1. first intermediate in the aqueous cleavage of the Si-O bond of SiF3-OSiH3 (a cluster model of SiO2) by F⁻, 3 further explicit waters, etchant at 1 mol/L, associative path; at this point: adduct: B3LYP-D4/C-PCM length of the Si–O bond to the leaving group 1.661 Å
2. intermediate in the aqueous cleavage of the Si-O bond of Si(CH3)(OH)2-OSi(OH)3 (a cluster model of a low-k organosilicate) by OH⁻, 3 further explicit waters, etchant at 1 mol/L, associative path; at this point: adduct: B3LYP-D4/C-PCM length of the Si–O bond to the leaving group 1.811 Å
3. second intermediate in the aqueous cleavage of the Si-O bond of SiF3-OSi(OH)3 (a cluster model of SiO2) by two HF, 3 further explicit waters, etchant at 1 mol/L, its parts already together, associative path; at this point: adduct: B3LYP-D4/C-PCM length of the Si–O bond to the leaving group 1.830 Å
4. first transition state in the aqueous cleavage of the Si-O bond of Si(OSiH3)2(CH3)-OSiH3 (a cluster model of a low-k organosilicate) by HF2⁻, 3 further explicit waters, etchant at 1 mol/L, associative path; at this point: Si-F forms: B3LYP-D4/C-PCM length of the Si–O bond to the leaving group 1.658 Å, magnitude of the imaginary vibrational frequency 115 1/cm, Si···F distance for the bond being formed 2.155 Å, angle of the bond being formed to the leaving-group bond 81 degrees
5. fifth intermediate in the aqueous cleavage of the Si-O bond of SiF3-OAs(OH)2 (a cluster model of arsenic-doped oxide) by HF2⁻, 3 further explicit waters, etchant at 1 mol/L, associative path; at this point: adduct: B3LYP-D4/C-PCM length of the Si–O bond to the leaving group 1.891 Å
6. gas-phase reaction Si(CH3)2(N(CH3)2)2 + C6H5OH → Si(CH3)2(OC6H5)(N(CH3)2) + HN(CH3)2, second reactant: a molecular model of a phenolic hydroxyl; surface modeled: an oxidised carbon mask, or a resist: ωB97X-D3(BJ) length of the newly formed Si–O bond in the first product 1.68 Å, Mayer bond index for the Si-O bond formed in the first product 1.08, Hirshfeld partial charge on the Si atom of the first product 0.46 e, H–N internuclear separation for the new bond in the second-listed product 1.01 Å, BO_Mayer(H–N) of the new bond in product 2 0.98
7. TS1 (Si(OH)F2-OSiH3 + H2SO4, Si–O cleavage, SiO2 cluster model, aq.), 3 further explicit waters, etchant at 1 mol/L, its parts already together, associative path; at this point: Si-O forms: B3LYP-D4/C-PCM length of the Si–O bond to the leaving group 1.609 Å, magnitude of the imaginary vibrational frequency 129 1/cm, Si···O distance for the bond being formed 2.247 Å, angle of the bond being formed to the leaving-group bond 82 degrees
8. the first intermediate in the aqueous cleavage of the Si-O bond of SiF3-OSiH3 (a cluster model of SiO2) by water (helped by H3PO4), 3 further explicit waters, etchant at 1 mol/L, associative path; at this point: adduct: B3LYP-D4/C-PCM length of the Si–O bond to the leaving group 1.667 Å
9. intermediate in the aqueous cleavage of the Si-O bond of Si(CH2NH2)(OH)2-OSiH3 (a cluster model of a low-k film or a silane's monolayer) by acid hydrolysis with H3O⁺, 3 further explicit waters, etchant at 1 mol/L, associative path; at this point: adduct: B3LYP-D4/C-PCM length of the Si–O bond to the leaving group 1.777 Å
10. first transition state in the aqueous cleavage of the Si-O bond of SiH(OH)2-OSiH3 (a cluster model of hydrogen silsesquioxane) by HF with H3O⁺, 3 further explicit waters, etchant at 1 mol/L, its parts already together, associative path; at this point: Si-F forms and H transfer: B3LYP-D4/C-PCM length of the Si–O bond to the leaving group 1.674 Å, magnitude of the imaginary vibrational frequency 160 1/cm, Si···F distance for the bond being formed 2.191 Å, angle of the bond being formed to the leaving-group bond 179 degrees
11. second transition state in the aqueous cleavage of the Si-O bond of Si(OH)3-OHf(OH)3 (a cluster model of a silicate of Hf) by HF with H3O⁺, 3 further explicit waters, etchant at 1 mol/L, its parts already together, associative path; at this point: 2 H transfers: B3LYP-D4/C-PCM length of the Si–O bond to the leaving group 1.758 Å, magnitude of the imaginary vibrational frequency 579 1/cm
12. the transition state of the gas-phase ligand exchange Ru(acac)2(CO)2 + Si2H6 → RuH(acac)(CO)2 + CH3C(O)CHC(CH3)OSiH2SiH3, singlet path; acac: acetylacetonate: ωB97X-D3(BJ) incipient Si–O bond distance 1.92 Å, MBO of the forming Si–O bond 0.53